First-principles data

[RPBE//rev-vdW-DF2] reaction Ru(cymene)(chd)* → Ru(cyclo[CH2CHCHCHCHCH])(cymene)* + H* on Ru(0001) precovered with 5.7 NH per nm², 1.59 nm² cell, chd: 1,3-cyclohexadiene, cymene: p-cymene (remark: the reactant is unbound in this method, so this means little): activation barrier from the adsorbed reactant = 1.40 eV
[rev-vdW-DF2] bare TiN(100) surface, ordered monolayer of the thiol C18H38S (R-SH → RS* + ½ H2, R = octadecyl), areal density 4.48 nm⁻², 2-molecule supercell: number of gauche bonds in the tails = 0 per cell, mean number of bonds to the surface = 2 per molecule, mean bond length from the molecule's S to the surface's Ti = 2.62 Å
[ωB97X-D3(BJ)] transition structure for formation of IrCl(CO)4 and SiH3Cl via gas-phase ligand exchange of IrH(CO)4 with SiH2Cl2, S = 0 pathway: Ir-H distance (breaking bond) = 2.30 Å, Ir-H Mayer bond order (breaking bond) = 0.07, Si-Cl distance (breaking bond) = 2.56 Å, Si-Cl Mayer bond order (breaking bond) = 0.45, Ir-Cl distance (forming bond) = 3.06 Å, Ir-Cl Mayer bond order (forming bond) = 0.20
[LC-ωPBE-D3(BJ)/SMD//B3LYP-D4] aq. reaction producing CH3CH2OH + Si(OH)4 from Si(OH)3(OCH2CH3) + H2O, 1 molar in pure water, molecules treated as undissociated, explicit solvent omitted (remark: checked against only a few measurements): Gibbs energy of reaction at 25 °C = -8.9 kJ/mol
[DD-PBE0 on HSE06 geometries] zinc blende SiGe, Fe at an interstitial site (Fe_i), an ordered alloy, charge 0, spin 1, about Td symmetry, nucleus: Si with 4 Ge at 2.40 Å, 9.9 Å from the atom with the most spin, mean of 12 alike: net spin on the atom (in its Voronoi cell) = 0.000 electrons
[r²SCAN with HSE06 band edges] HfZrO4 (P-1), N at the O position (NO), chemically ordered alloy, 2i lattice site, neighbour shell of 1 Hf, 2 Zr and 1 O with mean radius 2.20 Å, chemical potential limit most favourable to the defect (N: -1.03 eV, O: -4.13 eV, pure elements taken as zero) (remark: an unsure finite-size correction; not checked against measurements): formation energy with Fermi level at valence band top (charge +5) = -4.02 eV, formation energy with Fermi level at valence band top (charge +4) = -3.39 eV
[DFT-r2SCAN] H_O (one H on an O site) in amorphous In-Ga-Zn oxide with In:Ga:Zn = 1:3:6, H bound to Ga/Zn at 1.70/1.72 Å, q = +1, no O closer to H than the one at 2.73 Å (remark: a learned potential made the glass; this method's wavenumbers just missed their lab check): highest harmonic wavenumber of H = 1623 cm-1, Bader charge of H = -0.45 e
[transition-state theory on optB88-vdW//r²SCAN+rVV10] amorphous SiO2 surface bearing 4.1 OH groups per nm², reaction O-H* + HfCl4 → O-HfCl3* + HCl at a full inhibitor layer of (3-aminopropyl)triethoxysilane (bound by APTES + H* → SiC7H18NO2* + C2H6O; 1.4 per nm²), less one molecule per cell,, 10 Pa gas pressure, 1.45 nm² cell (remark: not checked against measurements; one patch of a glass that a learned potential made; the slab has a lower form; with estimated vibrations): Arrhenius activation energy of the reaction from the adsorbed state (250 °C) = 0.76 eV, log10 of the rate constant of the reaction from the adsorbed state in s⁻¹ (250 °C) = 5.8, log10 of the reverse rate constant in s⁻¹ (250 °C) = 12.5, log10 of the reaction probability per collision (250 °C) = 0.0
[DFT-r2SCAN] amorphous mixed oxide of indium, gallium and zinc in the atomic proportions 1:1:4, O atom (neighbours Ga at 1.94 Å (which has 4 O), Zn at 2.00 Å (4 O), Zn at 2.03 Å (4 O), Zn at 2.09 Å (4 O); 2.73 Å from the defect) at an O vacancy (charge +1; the missing O was bonded to 1 In, 1 Ga and 2 Zn; nearest metals Ga at 1.8 Å, Zn at 2.2 Å, In at 2.5 Å, Zn at 2.6 Å and Zn at 3.2 Å) (remark: a learned potential made the glass; this form is never the stable one in HSE06): net s spin on the atom (in its PAW sphere) = 0.006 electrons, net p spin on the atom (in its PAW sphere) = 0.061 electrons
[DFT-HSE06] Mo-site Ta in free-standing 2H-MoS2 single layer (remark: the spin is unsure; such sites, shapes and spins missed their lab check): net spin moment (charge +1) = 2 μB
[B3LYP-D4/C-PCM] the third transition state in the aqueous cleavage of the Si-Si bond of Si(OH)3-SiH2OH (a cluster model of silicon) by OH⁻, 3 further explicit waters, etchant at 1 mol/L, associative path; at this point: H transfer: Si-Si distance (bond to the leaving group) = 4.081 Å, magnitude of the imaginary frequency = 1045 cm-1
[LAK on r²SCAN geometries] low-density a-InGaZnO4 (ρ = 5.53 g/cm³), In atom (with a share of the trapped electrons; neighbours O at 2.14, 2.21, 2.23 and 2.29 Å; nearest metal Zn at 2.57 Å; 1.68 Å from the defect) at an O vacancy (charge 0; the missing O was bonded to 3 In and 1 Zn; nearest metals In at 1.7 Å, Zn at 2.0 Å, In at 2.5 Å, In at 2.9 Å and In at 2.9 Å) (remark: such values missed their lab check, which had only other elements; a learned potential made the glass): quadrupole coupling C_Q of ¹¹⁵In = -200 MHz, field-gradient asymmetry η = 0.77